Calculated properties

| Compound | Symmetry | Functional | Result |
|---|---|---|---|
| zircon-type CeVO4 | - | r²SCAN+U | electron effective mass in the ab plane 1.5 m_0; electron effective mass along the c axis 1.2 m_0 |
| tetragonal AgBiW2O8 | No. 82 | DFT (r2SCAN) | electron effective mass m_n* (density of states) 4.9 m_0; effective conduction band density of states (300 K) 2.8e+20 cm⁻³; energy distance from the lowest conduction band to the next 0.71 eV; effective hole mass 12 m_0; hole density-of-states effective mass 20 m_0; effective density of states at the valence band edge at room temperature 2.2e+21 cm⁻³ |
| rhombohedral SrB2H6 | No. 160 | r²SCAN+rVV10 | CBM effective mass 1.80 m_0 |
| BaCa2MgTe4 | Cmcm | r²SCAN+rVV10 | rate of change of the band gap with pressure -64.7 meV/GPa; theoretical V(dE_g/dV) 2.30 eV; theoretical direct band gap deformation potential ∂E_g,dir/∂ln V 1.87 eV; hydrostatic bulk modulus 35.5 GPa |
| tetragonal LiBiCu2O4 | No. 129 | DFT (r2SCAN) | shortest Cu–O bond length 1.94 Å; shortest Li–O bond length 1.97 Å; shortest Bi–O bond length 2.17 Å |
| monoclinic Yb2Te4O11 | No. 15 | DFT (r2SCAN) | stiffness coefficient c44 40.7 GPa; stiffness coefficient c55 52.5 GPa; stiffness coefficient c66 53.5 GPa; stiffness coefficient c15 -16.6 GPa; stiffness coefficient c25 -8.9 GPa; stiffness coefficient c35 -23.8 GPa |
| orthorhombic Ti2Ir5Ge | No. 55 | DFT (r2SCAN) | bare Drude plasma energy 2.46 eV; smallest principal Drude plasma energy ħω_p 2.09 eV; solar absorptance α_s (opaque) 43 %; fraction of daylight transmitted by a 10-nm-thick film 11 %; bandwidth of hyperbolic dispersion 0.00 eV; average imaginary part of the interband relative permittivity (800–2500 nm) 27 |
| rhombohedral CdTi(SO4)3 | No. 161 | DFT (r2SCAN) | electron effective mass in the ab plane 7.0 m_0; electron effective mass along the c axis 6.0 m_0 |
| tetragonal CaLa2Bi2 | No. 127 | r²SCAN+rVV10 | principal component of the electric field gradient at the calcium site -0.87 ×10²¹ V/m²; asymmetry parameter η of the Ca EFG tensor 0.00; abs(C_Q) for Ca 0.856 MHz; highest Ca NQR frequency 0.184 MHz; principal component of the electric field gradient at the lanthanum site -7.45 ×10²¹ V/m²; asymmetry parameter η of the La EFG tensor 0.45 |
| Sr2NiAgP2 | P-6m2 | DFT (r2SCAN) | imaginary part of the interband dielectric function at 0.5 eV 14; imaginary part of the interband dielectric function at 0.75 eV 19; imaginary part of the interband dielectric function at 1 eV 4.0; imaginary part of the interband dielectric function at 1.25 eV 5.4; imaginary part of the interband dielectric function at 1.5 eV 4.9; imaginary part of the interband dielectric function at 2 eV 6.6 |
| La3CuAl2O9 | P-3m1 | DFT (r2SCAN) | electron effective mass m_n* (density of states) 2.1 m_0; effective conduction band density of states (300 K) 7.5e+19 cm⁻³; spacing of the two lowest conduction bands in the spin channel of the CBM 0.23 eV; effective hole mass 1.7 m_0; hole density-of-states effective mass 3.5 m_0; effective density of states at the valence band edge at room temperature 1.6e+20 cm⁻³ |
| triclinic MnIn2F6 | No. 2 | r²SCAN+U | B/G 2.22; longitudinal sound velocity 4.26 km s⁻¹; shear sound velocity 2.26 km s⁻¹; average elastic wave velocity v_m 2.52 km s⁻¹; Debye temperature 313 K; glass limit of κ_lat 0.85 W/m·K |
| orthorhombic Ni(NO3)3 | No. 46 | r²SCAN+U | stiffness coefficient c11 62.9 GPa; stiffness coefficient c12 6.4 GPa; stiffness coefficient c13 8.6 GPa; stiffness coefficient c22 32.6 GPa; stiffness coefficient c23 33.2 GPa; stiffness coefficient c33 39.1 GPa |
| rhombohedral ZnGaPS | No. 160 | hybrid DFT (HSE06) | theoretical direct band gap 2.85 eV; theoretical electronic band gap E_g with SOC included 2.75 eV |
| trigonal BiUVO6 | No. 163 | r²SCAN+U | abs(C_Q) for V 9.08 MHz; highest V NQR frequency 1.95 MHz; principal component of the electric field gradient at the oxygen site -3.57 ×10²¹ V/m²; asymmetry parameter η of the O EFG tensor 0.74; abs(C_Q) for O 2.21 MHz; highest O NQR frequency 0.610 MHz |
| hexagonal Np(BF4)3 | No. 176 | DFT (r2SCAN) | shortest B–F bond length 1.33 Å; shortest Np–F bond length 2.44 Å |
| hexagonal CrPt5 | No. 189 | DFT (r2SCAN) | per-atom electron population of the occupied Cr(3d) states 4.8; occupied Cr 3d band center relative to the Fermi level -2.06 eV; per-atom electron population of the occupied Pt(5d) states 9.0; occupied Pt 5d band center relative to the Fermi level -3.45 eV |
| monoclinic La3CuO6 | No. 10 | DFT (r2SCAN) | V/N 14.9 Å3/atom |
| tetragonal Rb2Na2SeS | No. 99 | hybrid DFT (HSE06) | theoretical energy band gap 3.17 eV |
| tetragonal Mn5Co | No. 123 | DFT (r2SCAN) | spectral reflectance R(λ) at 450 nm 47 %; spectral reflectance R(λ) at 550 nm 45 %; spectral reflectance R(λ) at 633 nm 49 %; spectral reflectance R(λ) at 650 nm 49 % |
| orthorhombic MoCo2 | No. 63 | DFT (r2SCAN) | per-atom electron population of the occupied Mo(4d) states 5.4; occupied Mo 4d band center relative to the Fermi level -2.99 eV; per-atom electron population of the occupied Co(3d) states 7.7; occupied Co 3d band center relative to the Fermi level -2.46 eV |
| monoclinic Ag2HgSiSe2S2 | No. 5 | DFT (r2SCAN) | stiffness coefficient c44 15.5 GPa; stiffness coefficient c55 13.5 GPa; stiffness coefficient c66 19.2 GPa; stiffness coefficient c15 -4.4 GPa; stiffness coefficient c25 -0.8 GPa; stiffness coefficient c35 4.1 GPa |
| tetragonal Y4Cu3O4S4 | No. 121 | DFT (r2SCAN) | shear modulus 41.1 GPa; E-modulus 107 GPa; Poisson's ratio 0.30; crystal density 5.15 g/cc; hydrostatic bulk modulus 86.9 GPa; Ranganathan–Ostoja-Starzewski anisotropy index 0.58 |
| tetragonal Sc2AsO2 | No. 139 | DFT (r2SCAN) | bare Drude plasma energy 4.95 eV; smallest principal Drude plasma energy ħω_p 0.44 eV; lowest-energy plasmon 2.20 eV; energy width of the transparent range above the plasmon 0.34 eV; solar absorptance α_s (opaque) 47 %; fraction of daylight transmitted by a 10-nm-thick film 93 % |
| orthorhombic Ti4Nb3Pd | No. 47 | DFT (r2SCAN) | stiffness coefficient c44 26.3 GPa; stiffness coefficient c55 34.9 GPa; stiffness coefficient c66 13.5 GPa |
| rhombohedral Cr2S3 | - | DFT (r2SCAN) | net magnetic moment μ 0.00 μB per atom |
| Sr2MgAl2 | Immm | DFT (r2SCAN) | net magnetic moment μ 0.05 μB per atom |
| Y4ZrSb5 | I4/m | r²SCAN+rVV10 | bulk resistivity times mean free path along the axis where the product is largest 35.5 ×10⁻¹⁶ Ω m² |
| monoclinic Cr(BF4)2 | No. 15 | r²SCAN+U shifted to the HSE06 gap | n(0) 1.37; clamped-ion dielectric permittivity ε(∞) 1.87; refractive index at a wavelength of 589 nm 1.37; Δn(λ → ∞) 0.013; birefringence at 589 nm 0.013; Abbe number 100 |
| trigonal K2PbSnSb2 | No. 156 | r²SCAN+rVV10 | mean net atomic charge of K from Bader analysis 0.74 e; mean net atomic charge of Pb from Bader analysis 0.14 e; mean net atomic charge of Sn from Bader analysis 0.02 e; mean net atomic charge of Sb from Bader analysis -0.82 e |
| trigonal Tl2Ba3PuO9 | No. 164 | r²SCAN shifted to the HSE06 gap | theoretical absorption onset relative to the band gap 0.68 eV; direct optical absorption onset E_onset at 10 μm⁻¹ 2.95 eV; direct absorption coefficient at 589 nm 0.80 per μm; ideal solar conversion efficiency of a 0.5 micron thick PV cell without phonon-assisted absorption 12.1 % |
| monoclinic Cu3Ga3Te4Se2 | No. 5 | r²SCAN+rVV10 | mean net atomic charge of Cu from Bader analysis 0.28 e; mean net atomic charge of Ga from Bader analysis 0.80 e; mean net atomic charge of Te from Bader analysis -0.44 e; mean net atomic charge of Se from Bader analysis -0.73 e |